First-principles data

Within PET-OMat-S (machine-learned potential), YSc3CNS2 (C2/m) is found to have a G_Hill of 84.74 GPa, a Young's modulus (Voigt–Reuss–Hill average) of 206.3 GPa, a highest Γ-point phonon frequency of the simulation cell of 560.6 cm^-1, a ΔE_mix vs. P2/m Y4CNS2 and P2/m Sc4CNS2 of 35.92 meV/atom, a ν_H of 0.217 and a polycrystalline P-wave velocity of 7.547 km s⁻¹.

Within SevenNet-0 (machine-learned potential), intermetallic MoRu2Ni2 (No. 107) is found to have a G_Hill of 41.56 GPa, a Young's modulus (Voigt–Reuss–Hill average) of 119.0 GPa, an elastic stiffness constant C11 of 318.6 GPa, an elastic stiffness constant C12 of 250.2 GPa, an elastic stiffness constant C13 of 290.9 GPa and an elastic stiffness constant C33 of 356.2 GPa.

ordered Cd0.25Zn0.75Se0.625S0.125Te0.25 (No. 8) was studied in PET-OMat-S (machine-learned potential), where its G_Hill equals 22.05 GPa, its Young's modulus (Voigt–Reuss–Hill average) equals 57.58 GPa, its highest Γ-point phonon frequency of the simulation cell equals 256.7 cm^-1, its ΔE_mix vs. Imm2 CdZn3Se3Te and Imm2 CdZn3S3Te equals 1.287 meV/atom, its ν_H equals 0.306 and its polycrystalline P-wave velocity equals 3.910 km s⁻¹.

Within PBEsol, NaSe (sodium selenide) (No. 194) is found to have a G_Hill of 11.84 GPa, a Young's modulus (Voigt–Reuss–Hill average) of 30.70 GPa, an elastic stiffness constant C11 of 44.16 GPa, an elastic stiffness constant C12 of 24.99 GPa, an elastic stiffness constant C13 of 10.74 GPa and an elastic stiffness constant C33 of 45.92 GPa.